monoclinic SrCaInTaO₆ (space group Pc, No. 7); DFT (r2SCAN); density 6.65 g/cm^3; E_hull (compound itself excluded from the hull) 9 meV/atom; cohesive energy (E_coh) 6.10 eV per atom
Pb15NiS32 (space group C2); hybrid DFT (HSE06); density 6.13 g/cm^3; E_hull (compound itself excluded from the hull) 89 meV/atom
monoclinic WFe₃B₄ (space group Pm, No. 6); DFT (r2SCAN); density 9.21 g/cm^3; E_hull (compound itself excluded from the hull) 37 meV/atom; cohesive energy (E_coh) 6.11 eV per atom; DOS at EF 0.43 per eV per atom
rhombohedral Ba₂La₅Cu₁₀Au₂ (space group R3̄m, No. 166); DFT (r2SCAN); density 7.17 g/cm^3; cohesive energy (E_coh) 3.95 eV per atom; DOS at EF 0.696 per eV per atom
K6MnSb5S12 (space group C2); r2SCAN+rVV10; density 3.13 g/cm^3; E_hull (compound itself excluded from the hull) 24 meV/atom; cohesive energy (E_coh) 3.40 eV per atom
hexagonal Zr₃O (space group P6₂22, No. 180); revTPSS; density 6.78 g/cm^3; DOS at EF 0.64 per eV per atom
MgInAsTe (space group P-3m1); r2SCAN+rVV10; density 5.28 g/cm^3; E_hull (compound itself excluded from the hull) 176 meV/atom; cohesive energy (E_coh) 3.03 eV per atom; DOS at EF 0.24 per eV per atom
ScO (space group Fm-3m); r2SCAN+rVV10; density 4.65 g/cm^3; cohesive energy (E_coh) 6.72 eV per atom; DOS at EF 0.446 per eV per atom
hexagonal LiP₃H₂ (space group P6₁22, No. 178); DFT (r2SCAN); density 1.61 g/cm^3; cohesive energy (E_coh) 2.96 eV per atom
monoclinic La₄Ni₃Ir (space group Pm, No. 6); DFT (r2SCAN); density 8.27 g/cm^3; E_hull (compound itself excluded from the hull) 28 meV/atom; cohesive energy (E_coh) 5.00 eV per atom; DOS at EF 0.71 per eV per atom
NaCu3Ti4O12 (space group Im-3); DFT (r2SCAN); density 4.98 g/cm^3; E_hull (compound itself excluded from the hull) 18 meV/atom; cohesive energy (E_coh) 5.65 eV per atom; DOS at EF 0.13 per eV per atom
tetragonal Ac₃AgS₂ (space group P4/nmm, No. 129); r2SCAN+rVV10; density 7.74 g/cm^3; cohesive energy (E_coh) 4.97 eV per atom; DOS at EF 0.614 per eV per atom
IrPd2TlAl2 (space group P4/nmm); DFT (r2SCAN); density 10.63 g/cm^3; E_hull (compound itself excluded from the hull) 68 meV/atom; cohesive energy (E_coh) 4.79 eV per atom; DOS at EF 0.27 per eV per atom
triclinic Li₁₅MnPO₇ (space group P1, No. 1); DFT (r2SCAN); density 2.09 g/cm^3; E_hull (compound itself excluded from the hull) 163 meV/atom; cohesive energy (E_coh) 3.76 eV per atom
monoclinic SrMg₂N₂ (space group C2/m, No. 12); DFT (r2SCAN); density 3.78 g/cm^3; cohesive energy (E_coh) 3.81 eV per atom
orthorhombic CuHf₂Ge₂Se₆ (space group Pmn2₁, No. 31); r2SCAN+D4; density 6.59 g/cm^3; E_hull (compound itself excluded from the hull) 145 meV/atom; DOS at EF 0.32 per eV per atom
Zn11Fe6Sn6O32 (space group R32); r2SCAN+U; density 6.00 g/cm^3; E_hull (compound itself excluded from the hull) 20 meV/atom
monoclinic SrLaZnSbO₆ (space group P2₁, No. 4); DFT (r2SCAN); density 6.60 g/cm^3; E_hull (compound itself excluded from the hull) -4 meV/atom; cohesive energy (E_coh) 5.24 eV per atom
trigonal Sc₁₀Ge₆N (space group P3̄1m, No. 162); DFT (r2SCAN); density 4.69 g/cm^3; cohesive energy (E_coh) 5.11 eV per atom; DOS at EF 0.454 per eV per atom
Ba6MgPd2W3O18 (space group I4/mmm); DFT (r2SCAN); density 7.51 g/cm^3; E_hull (compound itself excluded from the hull) 63 meV/atom; cohesive energy (E_coh) 5.83 eV per atom
tetragonal Ag₂TeF₆ (space group P4₂/mnm, No. 136); r2SCAN+rVV10; density 5.03 g/cm^3; E_hull (compound itself excluded from the hull) 114 meV/atom; cohesive energy (E_coh) 3.27 eV per atom
triclinic GdAg₈Hg₁₅CdGa₇S₃₂ (space group P1, No. 1); DFT (r2SCAN); density 6.10 g/cm^3; E_hull (compound itself excluded from the hull) 35 meV/atom; cohesive energy (E_coh) 2.81 eV per atom
orthorhombic Nb₁₁VSi₁₁B (space group Imm2, No. 44); DFT (r2SCAN); density 6.49 g/cm^3; E_hull (compound itself excluded from the hull) 86 meV/atom; cohesive energy (E_coh) 6.11 eV per atom; DOS at EF 0.51 per eV per atom
orthorhombic KSn₂Ge₃ (space group Cmcm, No. 63); DFT (r2SCAN); density 4.91 g/cm^3; E_hull (compound itself excluded from the hull) 33 meV/atom; cohesive energy (E_coh) 3.27 eV per atom; DOS at EF 0.19 per eV per atom
triclinic YAlI₆ (space group P1̄, No. 2); r2SCAN+rVV10; density 4.40 g/cm^3; E_hull (compound itself excluded from the hull) 27 meV/atom; cohesive energy (E_coh) 3.25 eV per atom
triclinic Sr₅Ta₆O₂₀ (space group P1̄, No. 2); DFT (r2SCAN); density 7.10 g/cm^3; E_hull (compound itself excluded from the hull) 17 meV/atom; cohesive energy (E_coh) 6.97 eV per atom
NbPdBe7 (space group R-3m); r2SCAN+rVV10; density 5.05 g/cm^3; E_hull (compound itself excluded from the hull) 32 meV/atom; cohesive energy (E_coh) 4.54 eV per atom; DOS at EF 0.37 per eV per atom
triclinic BiTcO₅ (space group P1̄, No. 2); rev-vdW-DF2; density 5.58 g/cm^3
monoclinic Ru₃O₃F₈ (space group C2/c, No. 15); DFT (r2SCAN); density 4.28 g/cm^3; cohesive energy (E_coh) 4.09 eV per atom
Ti2Pt2PbSn (space group P-4m2); r2SCAN+rVV10; density 11.19 g/cm^3; E_hull (compound itself excluded from the hull) 31 meV/atom; cohesive energy (E_coh) 5.51 eV per atom
monoclinic Ag₂ScInS₄ (space group P2/m, No. 10); r2SCAN+rVV10; density 5.33 g/cm^3; E_hull (compound itself excluded from the hull) 50 meV/atom; cohesive energy (E_coh) 4.12 eV per atom
tetragonal BaNb₂O₃ (space group I4/mmm, No. 139); DFT (r2SCAN); density 6.64 g/cm^3; E_hull (compound itself excluded from the hull) 187 meV/atom; cohesive energy (E_coh) 6.31 eV per atom; DOS at EF 0.35 per eV per atom